When the band of the bend of OH bonded to two Al and Ru (the lower in wavenumber of 2 such; one mode per cell) at the reacting site after the step Ru(chd)(CO)3 → Ru(chd)(CO)2* + CO (chd = 1,3-cyclohexadiene) on hydroxylated α-Al2O3(0001), with 15.3 bridging OH per nm² (1.4 nm² cell) is calculated with r²SCAN+rVV10 (remark: not checked against measurements; the product may have lower forms), the infrared intensity per cell for polarization perpendicular to the surface is 0.4 km/mol.

When Si on Y's site next to interstitial H in cubic Y2O3 (space group Ia-3) (charge +2, C1 symmetry, local vibrational mode: the 2nd highest of 7, a bend or wag of H across its bond to O) is calculated with r²SCAN, the fraction of the mode's kinetic energy localized on the defect's H atom is 0.91, the fractional contribution to the kinetic energy of the mode from one oxygen atom located 0.99 Å from the defect hydrogen is 0.05 and the vibration angle of the defect's H atom from a ⟨100⟩ direction is 22 degrees.

When BaTiO3 with the perovskite structure (P4mm phase in a (001) film epitaxially constrained to the LaNiO3 lattice, pseudocubic setting with a ≤ b) is calculated with LDA (remark: not checked against measurements; the cell is polar, so this may be a frozen ferroelectric's response), the polarization estimated from nominal ionic charges is 46.4 μC/cm2.

When an N atom (bonded to 2 H and N, and to Hf of the surface; donating an H bond to O; one of 2 alike) of intact adsorbed N2H4 on bare monoclinic-phase HfO2 (001) substrate (adsorbed at an areal density of 0.95/nm²) is calculated with r²SCAN on r²SCAN+rVV10 geometries (remark: the surface is metastable, as it has a lower form), the Bader effective charge of nitrogen in the ground state is -0.86 e, the final-state partial charge on N from Bader analysis, including the charge of the core hole is -1.00 e, the core-hole-induced increase in the adsorbate's Bader electron count (overestimates CT) is 0.24 and the highest minus lowest initial-state N 1s core-level shift (CLS) among like atoms is 0.22 eV.

We ran LDA on orthorhombic antipolar HfO2 (space group No. 61, Pbca) containing strontium on 6.25% of its cation sites and charge-balancing oxygen vacancies on 3.12% of its O sites (coherent with the (001) plane of the polar phase at +2% biaxial strain, in its own most stable orientation, one SQS supercell (Hf30Sr2O62)) (remark: not checked against measurements) and found that its ΔE vs. polar Pca21 film is -32.1 meV per formula unit.

When the band of the antisymmetric C-H stretch of CH3 bonded to O (2 modes per cell) at the reacting site before the step OMe* → H2C=O* + H* (earlier: OMe is adsorbed alone) on Ru(0001) with no preadsorbed species (1.0 nm² supercell) is calculated with rev-vdW-DF2, the average bond length for the stretching mode is 1.102 Å.

We ran ωB97X-D3(BJ) on the ligand-exchange pathway from Al(CH3)2Cl + SiH(CH3)3 to AlH(CH3)Cl + Si(CH3)4 in the gas phase and found that its distance between the newly bonded Al and H atoms in the first product is 1.58 Å, its Mayer bond order of the first product's new aluminum–hydrogen bond is 0.95, its Hirshfeld charge of Al in the first product is 0.55 e, its newly formed Si–C bond distance in product 2 is 1.88 Å, its Si-C Mayer BO (bond formed, product 2) is 1.12 and its Hirshfeld charge on Si in the second product is 0.39 e.

We ran HSE06 on r²SCAN geometries on SiGe (F-43m) with 6.25% of the Si atoms replaced by O (1.5×10²¹ cm⁻³) (ordered alloy, periodic array of neutral dopants, at the undoped r2SCAN lattice, site symmetry mm2, no spin-orbit coupling) (remark: not checked against measurements; the host is distorted throughout the cell; another form is close in energy, and other methods may prefer it) and found that its doping-induced shift of the lowest VBM-derived level is -0.319 eV, its spectral weight in the lowest-energy level arising from valence band edge splitting is 45 %, its doping-induced shift of the second-lowest sublevel of the split valence band edge is 0.038 eV, its second-lowest-sublevel spectral weight of the split valence band edge E_v is 28 %, its doping-induced shift of the third-lowest level into which the valence band edge splits is 1.015 eV and its spectral weight of the third-lowest VBM-derived level is 12 %.

We ran LAK on r²SCAN geometries on the metal atom (of those within 4 Å) whose 1s level changes most at interstitial H (charge +1) in amorphous phase of In-Ga-Zn-O with 3:2:1 cation stoichiometry (remark: such values missed their lab check; a learned potential made the glass; some sites include a lasting rearrangement of the glass) and found that its max abs(C_Q) of ⁷¹Ga for 16 sites with Ga as that atom is 28.8 MHz, its ⁷¹Ga NMR C_Q magnitude spread (1σ, 16 sites where that atom is Ga) is 5.3 MHz, its mean magnitude of the ⁷¹Ga quadrupole coupling constant C_Q over the 12 sites bonded to 4 O is 19.7 MHz and its mean magnitude of the ⁷¹Ga quadrupole coupling constant C_Q over the 4 sites bonded to 5 O is 18.1 MHz.

When an O vacancy with added H near the interface of SiO2 on Si(001) (model 3) (0.3 Å into the Si from interface 1) is calculated with r²SCAN (remark: one site in one model; not checked against measurements), the energy change on passivation, with atoms exchanged with H2 molecules and the Fermi level at the centre of the silicon band gap (negative if energy is released) is 0.33 eV.

We ran LAK on r²SCAN geometries on an O atom (bonded to 3 In; 3.66 Å from the defect) at an O vacancy (charge +2; the missing O was bonded to 4 In; nearest metals In at 2.0 Å, In at 2.3 Å, In at 2.5 Å, In at 2.6 Å and In at 3.1 Å) in amorphous phase of In-Ga-Zn-O with 4:1:1 cation stoichiometry (remark: such values missed their lab check; a learned potential made the glass; includes a lasting rearrangement of the glass) and found that its ¹⁷O quadrupolar coupling constant C_Q is 2.34 MHz.

When the reaction AlHF* → AlH* + F* on Al-terminated Ni2Al3(10-11) is calculated with r²SCAN+rVV10//rev-vdW-DF2 (remark: this method puts whole depositions too far uphill), the reaction energy with each species adsorbed separately is -0.25 eV.

We ran r²SCAN molecular dynamics on the recoil ejection of SO2 from the surface of monolayer of MoS2, then modified (S replaced by 2 O: 2.9 per nm²) (kick along the outward normal to the group SO2 as a whole with ligands that it shared with its neighbours, which has 1 S-O and 1 O-Mo bonds to the surface and whose S lies 0.87 Å below the highest atom, 1.40 nm² cell at 0 K, one trajectory after a recoil of 2.577 eV) (remark: may be off, as the trajectory didn't conserve energy well) and found that its largest substrate-atom displacement u_max at the instant the emitted SO2 gets clear is 2.07 Å.

When cleavage through a sheet of W on Ti sites in the (100) plane of TiN (space group #225) (2.79 W/nm² (1 per 4 in-plane primitive cells), charge-neutral cell, cleaved between planes 2.12 Å apart, Ti and N in the outermost layer of both faces) is calculated with r²SCAN, the decohesion stress at 0.25 Å opening without atomic relaxation is 31.5 GPa, the decohesion stress at 0.37 Å opening without atomic relaxation is 33.8 GPa, the decohesion stress at 0.45 Å opening without atomic relaxation is 33.4 GPa, the decohesion stress at 0.65 Å opening without atomic relaxation is 28.3 GPa, the decohesion stress at 0.9 Å opening without atomic relaxation is 19.2 GPa and the decohesion stress at 1.4 Å opening without atomic relaxation is 7.33 GPa.

When the gas-phase dissociation NbF5(NHMe2)⁺ (in loosely held pieces) → NbF4(NHMe2)⁺ + F is calculated with ωB97M-V//ωB97X-D3(BJ) (remark: not checked against measurements), the dissociation energy at 0 K is 3.27 eV.

We ran PBEsol on the band of the skeletal bend at N bonded to two C and Hf (mixed with the skeletal bend at Hf bonded to two N and two O; one mode per cell) at the reacting site before the step O-H* + (O)2Hf(NEtMe)2* → (O)3Hf(NEtMe)* + HNEtMe (earlier: Hf(NEtMe)4 binds at O-H and loses NEtMe as HNEtMe, then the grafted group loses NEtMe as HNEtMe to another O-H) on amorphous SiO2 with 4.1 OH per nm² (1.5 nm² cell) (remark: not checked against measurements; one small patch, and a learned potential made the glass) and found that its infrared intensity per cell for polarization perpendicular to the surface is 4.3 km/mol.

We ran transition-state theory on r²SCAN+rVV10 on a Fe adatom on Ta(110) (remark: this method missed its lab check on barriers; functionals disagree on its spin) and found that its Γ_hop per path in the easiest direction at 25 °C is 200000 s⁻¹, its Γ_hop per path in the easiest direction at 100 °C is 5.2e+06 s⁻¹, its Γ_hop per path in the easiest direction at 250 °C is 2.2e+08 s⁻¹ and its Γ_hop per path in the easiest direction at 400 °C is 1.7e+09 s⁻¹.

We ran r²SCAN+rVV10//rev-vdW-DF2 on O2* → 2 O* on hfac-precovered Rh(111) (1.3 hfac nm⁻²) (1.57 nm² cell, hfac: hexafluoroacetylacetonate) (remark: not checked against measurements; the slab's lower magnetic state isn't used) and found that its reaction energy with each species adsorbed separately is -2.80 eV.

We ran r²SCAN on an ordered alloy with Ga on 1 of 8 In sites in InP (space group #216) (charge-neutral In7GaP8 cell with F-43m symmetry, under [111] uniaxial tensile stress, remaining stresses zero) and found that its length of the most stretched Ga–P bond at 12.5% tensile strain is 2.782 Å, its length of the most stretched Ga–P bond at 13.8% tensile strain is 2.939 Å, its length of the most stretched Ga–P bond at 15% tensile strain is 3.176 Å and its length of the most stretched Ga–P bond at 17.5% tensile strain is 3.562 Å.

We ran HSE06 on an N vacancy with added S near the interface of Si3N4 on the polar faces of GaN (1.2 Å into the amorphous Si3N4 from interface 1, the Ga face, (0001), of GaN against Si3N4) (remark: one site in one model; not checked against measurements) and found that its E_b(S) at constant q = +1 (vs. free S atom, E_b > 0 means bound) is 5.37 eV, its binding energy relative to an isolated S atom (positive if bound) with the Fermi level at the valence band maximum of GaN is 3.65 eV, its sulfur binding energy referenced to the isolated atom (Fermi energy at the center of the GaN bandgap, positive if favorable) is 5.37 eV and its E_b vs. free S atom (E_F = E_c of GaN, > 0 if bound) is 4.55 eV.

When gaseous Hf(NMe2) (name: (dimethylamido)hafnium) is calculated with binary-encounter-Bethe (BEB) theory on G0W0 levels//ωB97X-D3(BJ) (remark: not checked against measurements), the total ionisation cross section σ_ion for 50 eV electrons is 15.8 Å², the total ionisation cross section σ_ion for 70 eV electrons is 15.8 Å², the total ionisation cross section σ_ion for 100 eV electrons is 14.8 Å², the total ionisation cross section σ_ion for 200 eV electrons is 11.2 Å², the total ionisation cross section σ_ion for 500 eV electrons is 6.40 Å² and the total ionisation cross section σ_ion for 1000 eV electrons is 3.84 Å².

We ran rev-vdW-DF2 on MoO2Br adsorbed on Si-terminated Mo3Si(110) with 20.7 × 10¹⁴ atoms/cm² of predeposited Si (1.35 nm² surface supercell) (remark: the surface itself rearranges; the layer rearranges into a lower form than its reference; an adsorbed state may be short-lived; the layer is metastable) and found that its d(Mo_ads–Si_surf), shortest is 2.48 Å, its d(O_ads–Si_surf), shortest is 1.67 Å, its d(Mo–Br) in the adsorbate is 2.54 Å and its largest Mo-O bond length inside the adsorbate is 1.97 Å.

When Be_Ga in β-Ga2O3 (space group #12) (charge 0, spin 1/2, on the Ga site with 4 O at a mean 1.84 Å, about Cs symmetry, nucleus: Ga with 4 O at 1.83 to 1.88 Å, 4.38 Å from the atom with the most spin) is calculated with DD-PBE0 on HSE06 geometries, the C_Q(⁶⁹Ga) is 18.0 MHz and the integrated spin magnetization in the atom's Voronoi volume is 0.000 electrons.

When a Ga atom (bonded to 4 O; 3.41 Å from the defect) at interstitial H (charge +1; as a hydroxyl; nearest metals Ga at 2.4 Å, Ga at 2.4 Å, Ga at 2.8 Å, Zn at 3.0 Å and Ga at 3.1 Å) in amorphous phase of In-Ga-Zn-O with 1:4:1 cation stoichiometry is calculated with HSE06 on r²SCAN geometries (remark: such values missed their lab check; a learned potential made the glass), the C_Q (e²qQ/h) of ⁷¹Ga is 22.2 MHz.

When the transition state for the gas-phase protolysis reaction BCl3 + (CH3)3CNH2 → BCl2NHC(CH3)3 + HCl (singlet pathway) is calculated with ωB97X-D3(BJ), the B-Cl distance (breaking bond) is 2.75 Å, the Mayer bond order of the breaking B–Cl bond is 0.29, the H-N distance (breaking bond) is 1.17 Å, the Mayer bond order of the breaking H–N bond is 0.54, the distance between the B and N atoms of the bond being made is 1.51 Å and the forming-bond B-N Mayer BO is 1.03.

We ran HSE06 on interstitial O near the a-Al2O3/a-InGa3Zn2O8 interface (distance to interface 2 = 6.9 Å, in a-InGa3Zn2O8, CN(O) = 2 at q = +2, CN(Ga) = 1 and CN(In) = 2 at q = -2) (remark: one site in one model; includes a wider rearrangement of the stack; the defect moves or rebonds away from this site; its depth differs with its charge; this method missed its lab check) and found that its Fermi level above the amorphous InGa3Zn2O8 VBM at which charge states 0 and -2 have equal formation energy is 1.66 eV, its CTL (0/-2) depth below the a-InGa3Zn2O8 CBM is 1.20 eV, its Fermi level above the amorphous Al2O3 VBM at which charge states 0 and -2 have equal formation energy is 1.24 eV and its CTL (0/-2) depth below the a-Al2O3 CBM is 4.19 eV.

When an O atom (bonded to 2 Ga and 1 Zn; 3.73 Å from the defect) at interstitial H (charge +1; as a hydroxyl; nearest metals Ga at 2.4 Å, Zn at 2.6 Å, Ga at 2.6 Å, Zn at 3.1 Å and Ga at 3.1 Å) in amorphous gallium-zinc oxide (5:1 Ga:Zn) is calculated with HSE06 on r²SCAN geometries (remark: such values missed their lab check; a learned potential made the glass; includes a lasting rearrangement of the glass), the ¹⁷O quadrupolar coupling constant C_Q is 6.18 MHz.

We ran r²SCAN+rVV10 on 4H-SiC(000-1), with one H on each top C atom, after adsorbing 2.0 HCl per nm² (0.98 nm² cell) (remark: a rebuilt layer, which a real surface needn't reach; on the hexagonally stacked one of this polytype's two terraces) and found that its number of severed backbonds in the slab cell is 2.

When Si3Ge (space group P-4m2) in which B replaces 1.04% of the Si atoms (3.8×10²⁰ cm⁻³) (ordered alloy, periodic array of neutral dopants, site next to 4 Si, undoped r2SCAN lattice, site symmetry -42m, no SOC) is calculated with LAK on r²SCAN geometries (remark: the same calculation in HSE06 missed its lab check; another form is close in energy, and other methods may prefer it), the optical effective mass of the valence-band holes is 0.342 m₀ and the unscreened plasma frequency is 1.23 eV.

When the reaction Pt(CH3)3(Cp)* → Pt(CH2)(CH3)2(Cp)* + H* on Si-terminated PtSi(011) (axes b < a < c) precovered with 5.7 Cl per nm² (1.58 nm² cell) is calculated with harmonic transition-state theory on optB88-vdW//rev-vdW-DF2 (remark: the same calculation in rev-vdW-DF2 missed its lab check on clean surfaces' barriers; the surface itself rearranges; the layer rearranges into a higher form than its reference, and a lower one may exist; may be too fast, as any rise to the separated fragments isn't counted), the decadic logarithm of the forward rate coefficient in s⁻¹ at 200 °C is -15.7, the decadic logarithm of the forward rate coefficient in s⁻¹ at 300 °C is -11.0, the decadic logarithm of the forward rate coefficient in s⁻¹ at 400 °C is -7.7 and the log10(reaction probability per collision from the gas) at 300 °C, site blocking by the layer ignored is -23.9.

When a single interstitial Ir atom in a-La2Hf2O7 (q = -1, E_F = E_g/2 above the VBM, average of the lowest-energy sites of all cells) is calculated with HSE06 on r²SCAN geometries (remark: not checked against measurements; a learned potential made the glass), the solution energy (atomic Ir reference) is -3.00 eV.

When a single In adatom on bare GaN(10-10) is calculated with transition-state theory on HSE06//r²SCAN+rVV10 (remark: the same calculation in r2SCAN+rVV10 missed its lab check on barriers; the prefactor is assumed, and may be tenfold off), the Γ_hop per path in the easiest direction at 25 °C is 6.2e+06 s⁻¹, the Γ_hop per path in the easiest direction at 100 °C is 1.2e+08 s⁻¹, the Γ_hop per path in the easiest direction at 250 °C is 4.1e+09 s⁻¹ and the Γ_hop per path in the easiest direction at 400 °C is 3.1e+10 s⁻¹.